Simulation summary

We ran r2SCAN on HSE06 geometries on S on the O site next to S on the O site in α-quartz SiO₂ (charge +1, spin 1/2, about C2 symmetry, nucleus: S with 2 Si at 2.13 to 2.15 Å, part of the defect and with the most spin, mean of 2 alike) and found that its quadrupole coupling eQVzz/h of ³³S is 14.3 MHz and its net spin on the atom (in its Voronoi cell) is 0.436 electrons. When S on the O site next to S on the O site in monoclinic HfO₂ (space group #14) (charge +1, spin 1/2, on the O site with 3 Hf at a mean 2.08 Å and the O site with 3 Hf at a mean 2.08 Å, about C1 symmetry, nucleus: S with 3 Hf at 2.42 to 2.60 Å, 1 S at 2.54 Å and 4 O at 2.60 to 2.78 Å, part of the defect and with the most spin) is calculated with r2SCAN on HSE06 geometries (remark: this charge is never the stable one), the quadrupole coupling eQVzz/h of ³³S is -23.8 MHz and the net spin on the atom (in its Voronoi cell) is 0.460 electrons. When Zn on the Al site next to S on the N site in wurtzite AlN (space group #186) (charge +1, spin 1/2, about Cs symmetry, nucleus: S with 3 Al at 2.19 to 2.27 Å and 1 Zn at 2.23 Å, part of the defect, 3.22 Å from the atom with the most spin) is calculated with PBEsol on HSE06 geometries, the quadrupole coupling eQVzz/h of ³³S is -3.52 MHz and the net spin on the atom (in its Voronoi cell) is 0.038 electrons. When S on C's site next to interstitial C in 4H-SiC (space group P63mc) (4H polytype, charge +1, spin 1/2, on the hexagonal site of C, about C1 symmetry, nucleus: S with 4 Si at 2.14 to 2.20 Å, part of the defect, 2.68 Å from the atom with the most spin) is calculated with DFT-HSE06, the quadrupole coupling eQVzz/h of ³³S is 4.88 MHz, the field-gradient asymmetry η is 0.43, the net spin on the atom (in its Voronoi cell) is 0.021 electrons, the net s spin on the atom (in its PAW sphere) is 0.004 electrons, the net p spin on the atom (in its PAW sphere) is 0.008 electrons and the net d spin on the atom (in its PAW sphere) is 0.003 electrons. We ran PBEsol on HSE06 geometries on S on the O site next to Mg on the Ga site in beta-Ga₂O₃ (space group #12) (charge 0, spin 1/2, on the O site with 3 Ga at a mean 1.91 Å and the Ga site with 6 O at a mean 2.00 Å, about C1 symmetry, nucleus: S with 2 Ga at 2.21 to 2.33 Å, 1 O at 2.49 Å and 1 Mg at 2.55 Å, part of the defect and with the most spin) (remark: this charge is never the stable one) and found that its quadrupole coupling eQVzz/h of ³³S is -25.3 MHz and its net spin on the atom (in its Voronoi cell) is 0.525 electrons. When the B vacancy next to S on the N site in BN (space group #216) (charge +1, spin 1/2, about Cs symmetry, nucleus: S with 3 B at 1.88 to 1.89 Å, part of the defect, 2.37 Å from the atom with the most spin) is calculated with DFT-HSE06 (remark: may be spin-contaminated), the quadrupole coupling eQVzz/h of ³³S is -14.1 MHz, the field-gradient asymmetry η is 0.05, the net spin on the atom (in its Voronoi cell) is 0.052 electrons, the net s spin on the atom (in its PAW sphere) is 0.012 electrons, the net p spin on the atom (in its PAW sphere) is 0.032 electrons and the net d spin on the atom (in its PAW sphere) is 0.009 electrons.